DFT results

Q: What does HSE06 on r2SCAN+rVV10 geometries give for a free-standing (112) slab of tetragonal (P42/nmc) HfO₂ with 8 cation layers (indexed on a 3.6 × 3.6 × 5.2 Å cell, bare) (remark: not checked against measurements)?
A: The parent bulk phase energy with the monoclinic (P21/c) bulk set to zero is 154.7 meV per cation.

Q: What does r2SCAN on r2SCAN+rVV10 geometries give for a freestanding Hf₀.₅Zr₀.₅O₂ membrane with (111) faces and 5 cation layers, derived from the polar oIII polymorph (Pca2_1) (polar axis c, Hf and Zr in alternate planes, in-plane lattice relaxed, with areas as cut, bare) (remark: not checked against measurements)?
A: The parent bulk phase energy with the monoclinic (P21/c) bulk set to zero is 54.6 meV per cation and the vacuum level (VL) offset of the +P face with respect to the −P face is -2.10 eV.

Q: What does PBEsol on r2SCAN+rVV10 geometries give for a freestanding ZrO₂ membrane with (001) faces and 6 cation layers, derived from the polar oIII polymorph (Pca2_1) (polar axis c, with 2 HCl taken up on each face per 27 Å² cell, faces named by its polarization as cut) (remark: not checked against measurements)?
A: The parent bulk phase energy with the monoclinic (P21/c) bulk set to zero is 52.3 meV per cation.